## orthorhombic Ba₂Nb₂O₁₀Te (Pbca, #61)
r²SCAN+rVV10 results
elongation of the equilibrium shape: 1.04
flatness of the equilibrium shape: 1.517
share of the equilibrium shape on its main form of face: 21 %
mean surface energy of the equilibrium shape: 1.05 J/m²
formation energy of a 5 nm particle: -2.613 eV per atom
sphericity of the equilibrium shape: 0.93